Formula; Symmetry; System; Theory; Specific surface energy [J/m²]
YVO4 (yttrium orthovanadate); No. 141; (100) slab, 3.6 Å slab; PBEsol; 0.65